Simulation summary

[r2SCAN+rVV10] hydroxylated monoclinic HfO2(-111), with 2.3 terminal OH and 2.3 bridging OH per nm², reaction O-H* + ZrCl4 → O-ZrCl3* + HCl (first ligand exchange), 1.31 nm² cell (remark: this method missed its lab check on barriers; a lower path may exist; other bonds change too): barrier height referenced to the adsorbed state = 1.15 eV, overall energy barrier including desorption (largest rise from any state to a later one) = 1.26 eV
[r2SCAN+rVV10] In+Gd co-substituted AlN in the zinc blende structure (cation site fractions: In 4.17%, Gd 4.17%), stress-free, one quasi-random Al44In2Gd2N48 cell: effective coordination number around Al = 4.0, mean bond length at Al sites = 1.898 Å, effective coordination number around Gd = 4.0, mean bond length at Gd sites = 2.212 Å, effective coordination number around In = 4.0, mean bond length at In sites = 2.114 Å
[PBEsol on HSE06 geometries] w-aluminum nitride, Fe_Al, charge +1, spin 2, about C3v symmetry, nucleus: Al with 4 N at 1.87 to 1.90 Å, 3.14 Å from the atom with the most spin, mean of 6 alike (remark: the isotropic part lacks core polarization): ²⁷Al isotropic hyperfine coupling constant = 5.30 MHz, ²⁷Al anisotropic hyperfine constant b (A∥ = a + 2b) = 0.93 MHz
[r2SCAN+rVV10] bare InP(110) surface, band of the C-H stretch of CH3 bonded to N (the lower in wavenumber of 2 such; one mode per cell) at the reacting site after the step SiMe3(NMe2) → SiMe3* + NMe2*, 1.5 nm² cell (remark: the product may have lower forms): mean internuclear distance r of the bonds taking part in the stretch = 1.105 Å, Cartesian interatomic force constant along the bond = 26.2 eV/Å²